First-principles data

At the DFT-HSE06 level, Nb3TaAs4Se4 in C2, #5 (remark: doubtful: the cell and its end members may not have kept one structure) shows a mixing enthalpy with respect to Immm TaAsSe and Immm NbAsSe of -1.023 meV/atom.

At the DFT (LDA) level, NbTaAs2Se2 in C2/c, #15 (remark: doubtful: it includes the strain energy of another functional's geometry) shows a mixing enthalpy with respect to Immm TaAsSe and Immm NbAsSe of -2.109 meV/atom.